Simulation summary

| compound | space group | system | theory | remark | result |
|---|---|---|---|---|---|
| Fe5Rh | C2/m | - | PBEsol+DMFT | - | highest long-lived on-site d-electron moment in the paramagnetic (PM) phase 2.270 Bohr magnetons; largest equal-time local magnetic moment of any d shell 2.615 Bohr magnetons |
| WCo2Ni | I-4m2 | - | PBEsol+DMFT | - | highest long-lived on-site d-electron moment in the paramagnetic (PM) phase 0.401 Bohr magnetons; largest equal-time local magnetic moment of any d shell 1.488 Bohr magnetons |
| Ti2SiAsTe2 | P-4m2 | - | PBEsol+DMFT | - | highest long-lived on-site d-electron moment in the paramagnetic (PM) phase 0.116 Bohr magnetons; largest equal-time local magnetic moment of any d shell 1.613 Bohr magnetons; quasiparticle mass enhancement 1.140 |
| MoBiF₆ | No. 148 | Sb-for-Bi substitution, sublattice concentration 1/4 | PBEsol+DMFT | - | highest long-lived on-site d-electron moment in the paramagnetic (PM) phase 2.879 Bohr magnetons; largest equal-time local magnetic moment of any d shell 2.970 Bohr magnetons |
| LaPdGeN | No. 129 | - | PBEsol+DMFT | - | highest long-lived on-site d-electron moment in the paramagnetic (PM) phase 0.013 Bohr magnetons; largest equal-time local magnetic moment of any d shell 0.737 Bohr magnetons |
| monoclinic nickel tungstate | - | (110) slab, 3.5 Å thick | PBEsol+DMFT | not the ground state | highest long-lived on-site d-electron moment in the paramagnetic (PM) phase 1.877 Bohr magnetons; largest equal-time local magnetic moment of any d shell 1.917 Bohr magnetons |
| Cu3Au-type HfRh₃ | - | - | PBEsol+DMFT | - | highest long-lived on-site d-electron moment in the paramagnetic (PM) phase 0.045 Bohr magnetons; largest equal-time local magnetic moment of any d shell 1.247 Bohr magnetons; quasiparticle mass enhancement 1.119 |
| CrCuAl | P4/nmm | (001) surface, 8.4 Å film | PBEsol+DMFT | - | highest long-lived on-site d-electron moment in the paramagnetic (PM) phase 0.282 Bohr magnetons; largest equal-time local magnetic moment of any d shell 1.973 Bohr magnetons; quasiparticle mass enhancement 1.275 |
| VGeSb | - | (100) film, about 7 Å thick (on the ordered crystal's own axes) | PBEsol+DMFT | - | highest long-lived on-site d-electron moment in the paramagnetic (PM) phase 1.884 Bohr magnetons; largest equal-time local magnetic moment of any d shell 2.573 Bohr magnetons |
| FeCo3Ga2 | P4/mmm | - | PBEsol+DMFT | - | highest long-lived on-site d-electron moment in the paramagnetic (PM) phase 2.530 Bohr magnetons; largest equal-time local magnetic moment of any d shell 2.752 Bohr magnetons |
| FeIr₆Pt | No. 123 | neutral Ir vacancy (next to 8 Ir and 4 Pt), 32 atoms/cell | PBEsol+DMFT | - | highest long-lived on-site d-electron moment in the paramagnetic (PM) phase 1.416 Bohr magnetons; largest equal-time local magnetic moment of any d shell 2.262 Bohr magnetons |
| Ti5Te4 | I4/m | Co substituting for Ti (12-fold site), 6.67% Co | PBEsol+DMFT | - | highest long-lived on-site d-electron moment in the paramagnetic (PM) phase 1.505 Bohr magnetons; largest equal-time local magnetic moment of any d shell 1.791 Bohr magnetons |
| NiSi | Pmmn | - | PBEsol+DMFT | - | highest long-lived on-site d-electron moment in the paramagnetic (PM) phase 0.023 Bohr magnetons; largest equal-time local magnetic moment of any d shell 0.969 Bohr magnetons; quasiparticle mass enhancement 1.114 |
| V3P | Pm-3n | Se substituting for P, 1 in 8 | PBEsol+DMFT | - | highest long-lived on-site d-electron moment in the paramagnetic (PM) phase 0.124 Bohr magnetons; largest equal-time local magnetic moment of any d shell 1.853 Bohr magnetons |
| CoPt | No. 141 | (101) slab, 10.0 Å thick | PBEsol+DMFT | - | highest long-lived on-site d-electron moment in the paramagnetic (PM) phase 1.719 Bohr magnetons; largest equal-time local magnetic moment of any d shell 1.961 Bohr magnetons; quasiparticle mass enhancement 3.574 |
| Sc₄FeRh₃ | No. 139 | (100) slab, 4.5 Å thick | PBEsol+DMFT | - | highest long-lived on-site d-electron moment in the paramagnetic (PM) phase 1.724 Bohr magnetons; largest equal-time local magnetic moment of any d shell 2.211 Bohr magnetons; quasiparticle mass enhancement 2.783 |
| Ga₇Te₁₀ | No. 155 | Pd-for-Te substitution (site 5 of 5), sublattice concentration 1/20 | PBEsol+DMFT | - | highest long-lived on-site d-electron moment in the paramagnetic (PM) phase 0.000 Bohr magnetons; largest equal-time local magnetic moment of any d shell 0.593 Bohr magnetons |
| RbMnAs | P4/nmm | neutral As vacancy, 24-atom cell | PBEsol+DMFT | doubtful: this method may have relaxed the cell to another structure than the given one | highest long-lived on-site d-electron moment in the paramagnetic (PM) phase 3.701 Bohr magnetons; largest equal-time local magnetic moment of any d shell 3.818 Bohr magnetons |
| TiCo2Se3 | P21/m | neutral Li interstitial, 24-atom cell | PBEsol+DMFT | - | highest long-lived on-site d-electron moment in the paramagnetic (PM) phase 1.274 Bohr magnetons; largest equal-time local magnetic moment of any d shell 1.751 Bohr magnetons |
| chalcopyrite silver indium telluride | - | Fe-for-Ag substitution, sublattice concentration 1/8 | PBEsol+DMFT | - | highest long-lived on-site d-electron moment in the paramagnetic (PM) phase 2.860 Bohr magnetons; largest equal-time local magnetic moment of any d shell 2.915 Bohr magnetons |
| LaFeGe₂ | No. 11 | - | PBEsol+DMFT | - | highest long-lived on-site d-electron moment in the paramagnetic (PM) phase 0.408 Bohr magnetons; largest equal-time local magnetic moment of any d shell 1.814 Bohr magnetons; quasiparticle mass enhancement 1.396 |
| filled beta-Mn-type Mo₃Ni₂N | - | neutral N vacancy, 24 atoms/cell | PBEsol+DMFT | - | highest long-lived on-site d-electron moment in the paramagnetic (PM) phase 0.107 Bohr magnetons; largest equal-time local magnetic moment of any d shell 1.763 Bohr magnetons |
| ordered Ag₃Ta₀.₅Nb₀.₅Te₄ | No. 115 | Pb-for-Ag substitution (site 1 of 3), sublattice concentration 1/12 | PBEsol+DMFT | - | highest long-lived on-site d-electron moment in the paramagnetic (PM) phase 0.481 Bohr magnetons; largest equal-time local magnetic moment of any d shell 1.781 Bohr magnetons |
| Co₂Pt | No. 139 | neutral Co vacancy, 27 atoms/cell | PBEsol+DMFT | - | highest long-lived on-site d-electron moment in the paramagnetic (PM) phase 1.344 Bohr magnetons; largest equal-time local magnetic moment of any d shell 1.808 Bohr magnetons |